DFT results

* Ba2FeO4 (space group Pnma): r2SCAN+U shifted to the HSE06 gap static index of refraction (electronic only) 2.05, electronic contribution to the dielectric constant 4.22, real part of the complex refractive index at 589 nm 2.21, optical birefringence (λ → ∞) 0.132, birefringence value (Δn) at λ = 589 nm 0.231, direct-transition absorption onset at α = 1 × 10⁴ cm⁻¹ 2.49 eV
* O4 Pt1 Sr2 (space group I4_1/acd): r2SCAN shifted to the HSE06 gap static index of refraction (electronic only) 2.37, electronic contribution to the dielectric constant 5.60, real part of the complex refractive index at 589 nm 2.58, optical birefringence (λ → ∞) 0.196, birefringence value (Δn) at λ = 589 nm 0.365, direct-transition absorption onset at α = 1 × 10⁴ cm⁻¹ 2.92 eV
* C15H15CuNO5 (space group P2_1): r2SCAN+rVV10 shifted to the HSE06 gap static index of refraction (electronic only) 1.76, electronic contribution to the dielectric constant 3.11, real part of the complex refractive index at 589 nm 1.81, optical birefringence (λ → ∞) 0.191, birefringence value (Δn) at λ = 589 nm 0.212, ν_d 24
* Ir1 Mg1 O6 Ta1 (space group P4_2nm): r2SCAN shifted to the HSE06 gap static index of refraction (electronic only) 2.66, electronic contribution to the dielectric constant 7.08, real part of the complex refractive index at 589 nm 3.34, optical birefringence (λ → ∞) 0.013, birefringence value (Δn) at λ = 589 nm 0.025, direct-transition absorption onset at α = 1 × 10⁴ cm⁻¹ 1.65 eV
* Te1 Zn1 (space group P4_2/mnm): r2SCAN shifted to the HSE06 gap with spin–orbit coupling static index of refraction (electronic only) 2.66, electronic contribution to the dielectric constant 7.08, real part of the complex refractive index at 589 nm 2.96, optical birefringence (λ → ∞) 0.006, birefringence value (Δn) at λ = 589 nm 0.036, direct-transition absorption onset at α = 1 × 10⁴ cm⁻¹ 2.22 eV [measured: Te1 Zn1 (cubic, point group -43m, F-43m): refractive index 3.01 (single crystal, at 616 nm); Te1 Zn1 (zincblende, F-43m): electronic permittivity 7.3]
* Rb3NdDy2S6 (space group C2/m): r2SCAN+rVV10 shifted to the HSE06 gap static index of refraction (electronic only) 2.15, electronic contribution to the dielectric constant 4.64, real part of the complex refractive index at 589 nm 2.26, optical birefringence (λ → ∞) 0.094, birefringence value (Δn) at λ = 589 nm 0.119, ν_d 15
* Hg1 O2 Pb1 Tl2 (space group P2_1/m): r2SCAN shifted to the HSE06 gap with spin–orbit coupling static index of refraction (electronic only) 3.05, electronic contribution to the dielectric constant 9.28, real part of the complex refractive index at 589 nm 3.62, optical birefringence (λ → ∞) 0.424, birefringence value (Δn) at λ = 589 nm 0.425, direct-transition absorption onset at α = 1 × 10⁴ cm⁻¹ 1.22 eV
* KCo(SO4)2 (space group C2/m): r2SCAN+U shifted to the HSE06 gap static index of refraction (electronic only) 1.80, electronic contribution to the dielectric constant 3.26, real part of the complex refractive index at 589 nm 1.97, optical birefringence (λ → ∞) 0.084, birefringence value (Δn) at λ = 589 nm 0.149, direct-transition absorption onset at α = 1 × 10⁴ cm⁻¹ 2.56 eV
* Mg4MnO5 (space group C2/m): r2SCAN+U shifted to the HSE06 gap static index of refraction (electronic only) 1.77, electronic contribution to the dielectric constant 3.13, real part of the complex refractive index at 589 nm 1.79, optical birefringence (λ → ∞) 0.003, birefringence value (Δn) at λ = 589 nm 0.004, ν_d 51
* B5 Gd1 Mg1 O10 (space group P2_1/c): r2SCAN shifted to the HSE06 gap static index of refraction (electronic only) 1.66, electronic contribution to the dielectric constant 2.75, real part of the complex refractive index at 589 nm 1.67, optical birefringence (λ → ∞) 0.024, birefringence value (Δn) at λ = 589 nm 0.024, ν_d 110
* Cd3UO6 (space group R-3): r2SCAN shifted to the HSE06 gap static index of refraction (electronic only) 2.05, electronic contribution to the dielectric constant 4.19, real part of the complex refractive index at 589 nm 2.10, optical birefringence (λ → ∞) 0.020, birefringence value (Δn) at λ = 589 nm 0.023, ν_d 25
* Cs1 Ge1 P1 (space group P6_3mc): r2SCAN+rVV10 shifted to the HSE06 gap static index of refraction (electronic only) 3.01, electronic contribution to the dielectric constant 9.09, real part of the complex refractive index at 589 nm 3.53, optical birefringence (λ → ∞) 0.209, birefringence value (Δn) at λ = 589 nm 0.533, direct-transition absorption onset at α = 1 × 10⁴ cm⁻¹ 1.16 eV
* Cs2RbTlBi2 (space group Ibam): r2SCAN+rVV10 shifted to the HSE06 gap static index of refraction (electronic only) 3.28, electronic contribution to the dielectric constant 10.7, real part of the complex refractive index at 589 nm 3.81, optical birefringence (λ → ∞) 0.269, birefringence value (Δn) at λ = 589 nm 1.915, direct-transition absorption onset at α = 1 × 10⁴ cm⁻¹ 0.74 eV
* K2BiScSe4 (space group P2/m): r2SCAN shifted to the HSE06 gap with spin–orbit coupling static index of refraction (electronic only) 2.74, electronic contribution to the dielectric constant 7.51, real part of the complex refractive index at 589 nm 3.31, optical birefringence (λ → ∞) 0.390, birefringence value (Δn) at λ = 589 nm 0.810, direct-transition absorption onset at α = 1 × 10⁴ cm⁻¹ 2.10 eV
* F6 Sn1 Zn1 (space group Fm-3m): r2SCAN shifted to the HSE06 gap static index of refraction (electronic only) 1.41, electronic contribution to the dielectric constant 1.98, real part of the complex refractive index at 589 nm 1.41, ν_d 75, direct-transition absorption onset at α = 1 × 10⁴ cm⁻¹ 6.86 eV, computed E_onset − E_g 0.83 eV
* Mg3 N4 U1 (space group I4/mmm): r2SCAN shifted to the HSE06 gap static index of refraction (electronic only) 2.48, electronic contribution to the dielectric constant 6.15, real part of the complex refractive index at 589 nm 2.60, optical birefringence (λ → ∞) 0.079, birefringence value (Δn) at λ = 589 nm 0.055, ν_d 16
* Al1 Cu1 Fe1 O4 (space group C222_1): r2SCAN+U shifted to the HSE06 gap static index of refraction (electronic only) 2.02, electronic contribution to the dielectric constant 4.07, real part of the complex refractive index at 589 nm 2.09, optical birefringence (λ → ∞) 0.152, birefringence value (Δn) at λ = 589 nm 0.180, ν_d 17
* christelite (Cu2Zn3(SO4)2(OH)6·4H2O): r2SCAN shifted to the HSE06 gap static index of refraction (electronic only) 1.59, electronic contribution to the dielectric constant 2.52, real part of the complex refractive index at 589 nm 1.60, optical birefringence (λ → ∞) 0.028, birefringence value (Δn) at λ = 589 nm 0.032, ν_d 63
* C2H6BaN4O5 (space group P21/c): r2SCAN+rVV10 shifted to the HSE06 gap static index of refraction (electronic only) 1.65, electronic contribution to the dielectric constant 2.73, real part of the complex refractive index at 589 nm 1.67, optical birefringence (λ → ∞) 0.182, birefringence value (Δn) at λ = 589 nm 0.196, ν_d 45
* C19H14Cl2N2O (space group P-1): r2SCAN+rVV10 shifted to the HSE06 gap static index of refraction (electronic only) 1.93, electronic contribution to the dielectric constant 3.73, real part of the complex refractive index at 589 nm 2.10, optical birefringence (λ → ∞) 0.475, birefringence value (Δn) at λ = 589 nm 0.745, direct-transition absorption onset at α = 1 × 10⁴ cm⁻¹ 2.60 eV
* Mo1 S4 Se4 W3 (space group P3m1): r2SCAN+rVV10 shifted to the HSE06 gap static index of refraction (electronic only) 3.45, electronic contribution to the dielectric constant 11.9, real part of the complex refractive index at 589 nm 4.33, optical birefringence (λ → ∞) 0.720, birefringence value (Δn) at λ = 589 nm 1.595, direct-transition absorption onset at α = 1 × 10⁴ cm⁻¹ 1.95 eV
* Ba2 Li2 S5 U1 (space group C2/m): r2SCAN shifted to the HSE06 gap static index of refraction (electronic only) 2.19, electronic contribution to the dielectric constant 4.81, real part of the complex refractive index at 589 nm 2.33, optical birefringence (λ → ∞) 0.159, birefringence value (Δn) at λ = 589 nm 0.302, direct-transition absorption onset at α = 1 × 10⁴ cm⁻¹ 2.42 eV
* Li2Tl2SeS3 (space group C2): r2SCAN shifted to the HSE06 gap static index of refraction (electronic only) 2.49, electronic contribution to the dielectric constant 6.20, real part of the complex refractive index at 589 nm 2.96, optical birefringence (λ → ∞) 0.026, birefringence value (Δn) at λ = 589 nm 0.086, direct-transition absorption onset at α = 1 × 10⁴ cm⁻¹ 2.03 eV
* Cs2TlVF6 (space group R-3m): r2SCAN+U shifted to the HSE06 gap static index of refraction (electronic only) 1.60, electronic contribution to the dielectric constant 2.57, real part of the complex refractive index at 589 nm 1.62, ν_d 54, direct-transition absorption onset at α = 1 × 10⁴ cm⁻¹ 5.36 eV, computed E_onset − E_g 1.69 eV